Simulation summary

crystal  system  functional  remark  result
CH$_{3}$C(C)CHC(CH$_{2}$)CH$_{3}$ + O → CH$_{3}$C(C)CHC(CH)CH$_{3}$ + OH reaction with all species adsorbed on Ru(0001)  -  r2SCAN+rVV10//rev-vdW-DF2  not checked against measurements  reaction energy E$_{rxn}$, non-interacting separate adsorbates 0.20 eV
loss of a C atom from CCHCHC(C)CC* to the Ir(211) surface, leaving CCHCHC(C)C* + C*  -  rev-vdW-DF2  not checked against measurements  reaction energy E$_{rxn}$, non-interacting separate adsorbates -0.23 eV
bare molybdenum(110)  reaction EtSH → C2H5S* + H* (by C-H scission; EtSH = ethanethiol), 1.12 nm² cell  rev-vdW-DF2//r2SCAN+rVV10  not checked against measurements  adsorbed-product state energy with respect to the isolated reactants -1.96 eV
CCHCHCCHC* → CHCCHCHC* + C* on I/Rh(111) (I precoverage = 3.0 nm⁻²)  1.01 nm² cell  RPBE//rev-vdW-DF2  not checked against measurements  reaction energy E$_{rxn}$, non-interacting separate adsorbates 0.07 eV